With r²SCAN, we obtain for MgCd7O8 (space group P3m1) a mean polar LO phonon energy of 57 meV.